the reaction CH3C(O)CHC(CH2)O* → CH3CCHC(CH2)O* + O* on Al-terminated Ni2Al3(10-11) was studied in r²SCAN+rVV10//rev-vdW-DF2 (remark: the same calculation in rev-vdW-DF2 missed its lab check), where its activation barrier relative to the adsorbed reactant equals 0.51 eV.

An In atom (bonded to 6 O at 2.11 to 2.44 Å) in amorphous indium zinc oxide with an atomic In:Zn ratio of 5:1 (undefected host, quenched structure no. 7) was studied in r²SCAN with semicore states (remark: such values missed their lab check, which had only other elements; a learned potential made the glass), where its C_Q (e²qQ/h) of ¹¹⁵In equals -199 MHz.

Within transition-state theory with Eckart tunneling on PW6B95-D3(BJ)//ωB97X-D3(BJ), the homogeneous gas-phase protolytic reaction between Ni(CH2CHCH2)2 and CH3CH2OH producing Ni(CH2CHCH2)(CH3CH2O) and CH3CHCH2 (remark: the same calculation in ωB97M-V missed its lab check on rates) is found to have a log₁₀ of the rate coefficient in cm³ molecule⁻¹ s⁻¹ at 100 °C in the high-pressure limit of -22.1, a log₁₀ of the rate coefficient in cm³ molecule⁻¹ s⁻¹ at 200 °C in the high-pressure limit of -20.5, a log₁₀ of the rate coefficient in cm³ molecule⁻¹ s⁻¹ at 300 °C in the high-pressure limit of -19.5 and a log₁₀ of the rate coefficient in cm³ molecule⁻¹ s⁻¹ at 400 °C in the high-pressure limit of -18.8.

the reaction Ru(MeCp)2* + O* → Ru(cyclo[C(CH2)CHCHCHCH])(MeCp)* + OH* on Ru(0001) precovered with 7.5 O per nm² (slab cell with a surface area of 1.59 nm²) was studied in rev-vdW-DF2 (remark: this method missed its lab check on clean surfaces' barriers), where its activation barrier with respect to the separately adsorbed reactants equals 1.62 eV.

Sn→Ir substitution (Sn in place of Ir) at the Σ3 (112)[1-10] symmetric tilt GB in CsCl-structure IrAl (solute at its minimum-energy site, area per solute 0.88 nm²) was studied in r2SCAN meta-GGA, where its nearest Ir neighbour distance from the Sn solute equals 2.61 angstrom, its nearest Al neighbour distance from the Sn solute equals 2.73 angstrom, its Bader charge of the tin solute equals -0.04 e and its V_Voronoi of the Sn solute equals 15.4 Å³.

the gas-phase protolysis Ru(MeCp)2 + HCl → Ru(MeCp)Cl + MeCpH (MeCpH: 1-methylcyclopentadiene) was studied in PW6B95-D3(BJ)//ωB97X-D3(BJ) (remark: the same calculation in ωB97M-V missed its lab check on transition metals' reaction enthalpies), where its ΔH_rxn at 298 K equals 191.9 kJ/mol.

the dissociation of adsorbed Ir(CH2CHCH2)3 into adsorbed Ir(CH2CHCH2)2(CH2CCH2) and H on CO-precovered Ir(211) (7.7 CO per nm²) (slab cell with a surface area of 1.82 nm²) was studied in optB88-vdW//rev-vdW-DF2 (remark: the same calculation in rev-vdW-DF2 missed its lab check on clean surfaces' barriers; any barrier to entering the layer is left out), where its transition-state energy relative to the gas-phase reactant equals -1.56 eV.

Within rev-vdW-DF2 on r²SCAN+rVV10 geometries, the reaction Al-O + H2O → Al-OH + H-O of one molecule with one Al-O bond in glassy LaAlO3 (at a representative 1.73 Å Al–O bond, attacked Al coordinated by 4 O, leaving O by 2 Al and 2 La at 84°, 118° and 131° to the bond) (remark: barely checked against measurements; a learned potential made the glass; other bonds change too; probably about 0.2 eV too low, to judge by coupled cluster on molecules; the search is unsure in glasses with a metal; the attacked bond doesn't fully break) is found to have a TS energy (relative to the isolated molecule and bare glass) of 1.19 eV.

The band of the Ga-O stretch of O bonded to Ga and W (one mode per cell) at the reacting site after the step O-H* + WF6 → O-WF5* + HF on a-InGaZnO4 surface at a coverage of 6.9 OH/nm² (1.2 nm² per periodic cell) was studied in rev-vdW-DF2 (remark: such values missed their lab check in r2SCAN+rVV10; one small patch, and a learned potential made the glass; the product may have lower forms; less sure, as it couples to atoms that were held), where its vibrational frequency in the harmonic approximation equals 435 cm^-1.

Within r2SCAN meta-GGA, an O atom (bonded to 1 Ga and 3 Zn; 2.73 Å from the defect) at an O vacancy (charge +2; the missing O was bonded to 1 Ga and 2 Zn; nearest metals Ga at 2.4 Å, Zn at 2.7 Å, Zn at 2.7 Å, Zn at 2.7 Å and Zn at 2.8 Å) in amorphous Ga-Zn oxide (Ga:Zn = 1:5) (remark: not checked against measurements; a learned potential made the glass; without the cell's charged background, about 0.2 eV higher per unit of positive charge; with the core hole its sign may differ) is found to have an initial-state chemical shift of the O 1s binding energy from its mean in the defect-free film of 0.11 eV and an initial-state ΔBE(O 1s) vs. the same atom without the defect of 0.28 eV.

The band of the bend of CH bonded to two C (the 9th highest in wavenumber of 9 such; one mode per cell) at the reacting site after the step N-H* + SiPh(OMe)3 → N-SiPh(OMe)2* + MeOH on (0001) surface of β-Si3N4 bearing 6.0 NH2 and 6.0 NH per square nanometer (1.5 nm² per periodic cell) was studied in r²SCAN+rVV10 (remark: not checked against measurements; the product may have lower forms), where its IR intensity per cell from the dynamic dipole normal to the surface equals 24 km/mol.

rock salt ZnO with Na on 16.7% of the cation sites and In on 16.7% of the cation sites (stress-free, one quasi-random Zn32Na8In8O48 cell) was studied in DFT (PBEsol) (remark: the same calculation in r2SCAN+rVV10 missed its lab check), where its total energy relative to the wurtzite structure equals 21.9 meV per formula unit.

Within G0W0@ωB97X-D3(BJ)//ωB97X-D3(BJ), gaseous Ru(PF3)3 (name: tris(trifluorophosphine)ruthenium) (remark: not checked against measurements; a ground state's spin is unsure) is found to have an electron binding energy of occupied level 1, numbered downward from the highest with degenerate levels taken together of 8.4 eV, an electron binding energy of occupied level 2, numbered downward from the highest with degenerate levels taken together of 8.7 eV, an electron binding energy of occupied level 3, numbered downward from the highest with degenerate levels taken together of 9.7 eV, an electron binding energy of occupied level 4, numbered downward from the highest with degenerate levels taken together of 10.6 eV, an electron binding energy of occupied level 5, numbered downward from the highest with degenerate levels taken together of 12.9 eV and an electron binding energy of occupied level 6, numbered downward from the highest with degenerate levels taken together of 13.9 eV.

An In atom (bonded to 5 O at 2.10 to 2.23 Å) in a-In–Ga–Zn–O with cation ratio In:Ga:Zn = 5:1:6 (undefected host, quenched structure no. 7) was studied in r²SCAN with semicore states (remark: such values missed their lab check, which had only other elements; a learned potential made the glass), where its C_Q (e²qQ/h) of ¹¹⁵In equals 196 MHz.

Osmium diffusing by the vacancy mechanism in Au (space group Fm-3m, no. 225) (replacing gold, with a gold-site vacancy as its partner) was studied in optB86b-vdW on r²SCAN geometries (remark: not checked against measurements), where its highest saddle-point energy for solute jumps, relative to the most stable solute–vacancy pair equals 1.65 eV.

The etch step (*O)SiF3 + HF(g) + H2O(g) → *OH + H2O(g) + SiF4(g) (HF breaking the last Si-O back bond, with H2O as the proton's relay; once the site has reacted with 2 HF) on hydroxylated α-quartz SiO2(10-10) with 7.6 vicinal silanols nm⁻² (A_cell = 1.31 nm²) was studied in RPBE//r²SCAN+rVV10 (remark: r2SCAN+rVV10 missed its lab check on barriers; a higher saddle may lie on the way; a lower path may exist; the saddle covers only a later part of the step), where its activation barrier relative to the adsorbed reactants equals 1.68 eV and its ΔE‡ measured from the separated reactants equals 1.13 eV.

the reaction AlH(N(CH3)3)* → AlH* + N(CH3)3* on Al/Cu-terminated η2-CuAl(001) (axes b < c < a) was studied in RPBE//rev-vdW-DF2, where its activation barrier relative to the adsorbed reactant equals 0.63 eV.

Within ωB97M-V/SMD//B3LYP-D4, hydrolysis of the Si–O bond in the SiO2 cluster model Si(OSiH3)F2-OSiH3 by H2O in aqueous solution (in water alone, 1 additional explicit solvent water, associative mechanism) (remark: this method missed its lab check) is found to have a relative Gibbs energy of the pre-reactive complex (25 °C, separated reactants as zero) of 19.9 kJ/mol, a ΔG_TS1 relative to the sum of the isolated reactants (Si–O bond making, T = 25 °C) of 35.2 kJ/mol, a ΔG(INT1, adduct) at 25 °C relative to separated reactants of 32.6 kJ/mol, a ΔG(separated reactants → TS2) at 25 °C with 2 H transfers in TS2 of 71.4 kJ/mol, a Gibbs energy ΔG of the 2nd intermediate (addition complex) relative to the infinitely separated reactants at 25 °C of 44.3 kJ/mol and a TS3 free energy vs. free reactants (Si-O bond rupture, 25 °C) of 45.0 kJ/mol.

the reaction HCHO* → CH2* + O* on Mo(110) with 1.1 toluene per nm² preadsorbed (slab cell with a surface area of 1.75 nm²) was studied in rev-vdW-DF2 (remark: not checked against measurements), where its ΔrE for separately adsorbed species equals -1.53 eV.

Within RPBE//rev-vdW-DF2, the RhCl(CO)2* + B* → Rh(CO)2* + BCl* step on the (100) surface of Rh is found to have an activation barrier with respect to the separately adsorbed reactants of 0.71 eV.

dissociation of adsorbed Ti(CH3)Cl into Ti(CH3)* and Cl* on Al-terminated Al3Ti(110) bearing 5.7 Al(CH3) per nm² (slab cell with a surface area of 1.4 nm²) was studied in r²SCAN+rVV10//rev-vdW-DF2 (remark: the same calculation in rev-vdW-DF2 missed its lab check on clean surfaces' barriers; the layer has a lower arrangement that the search missed; the barrier may be too high, as the path starts above the reactants' lowest state; the layer rearranges into a higher form than its reference, and a lower one may exist; the search may have missed a lower arrangement of the layer), where its activation barrier relative to the adsorbed reactant equals 1.03 eV and its transition-state energy relative to that on the clean surface, both referenced to the gas phase equals 0.07 eV.

Within r2SCAN meta-GGA, ZnO in the P63mc structure containing 5.9×10²⁰ arsenic impurities per cubic centimeter on 1.39% of the zinc lattice positions (neutral dopants repeated periodically, r2SCAN lattice constants of the undoped host, site symmetry m (Cs), SOC neglected) (remark: the same calculation in HSE06 missed its lab check; another form is close in energy, and other methods may prefer it) is found to have a calculated doping-induced band gap change between the host-like band edges of 0.150 eV.

A free-standing 0.96 nm diameter [100] nanowire of Mo3Si (space group Pm-3n) (24 atoms per repeat, as Mo18Si6, 300 K, current along the wire) was studied in RPBE on rescaled r²SCAN geometries (remark: not checked against measurements), where its Sharvin conductance equals 6.49 G₀, its ballistic conductance per unit cross-sectional area equals 0.691 ×10¹⁵ S/m², its ballistic conductance per unit area relative to bulk equals 0.860, its σ/σ_bulk (same constant τ) equals 0.472 and its majority-spin fraction of the ballistic conductance equals 50 %.

substitutional nitrogen at the O site in the 180° polarization domain wall lying on (010) in Pca2_1 Hf0.5Zr0.5O2 (with the tetragonal pattern kept and the polar layers in register, cations ordered in planes that alternate along c, at -1% biaxial strain across the polar axis, charge -1, defect at (0.25, 0.75, 0.25) of the non-polar parent's cell, 3-fold O site, one defect per 53 Å² of wall) was studied in HSE06 on r²SCAN+rVV10 geometries (remark: not checked against measurements; uncorrected for its images' field, which can attract the wall), where its magnitude of the defect energy difference between the two domains equals 0.030 eV.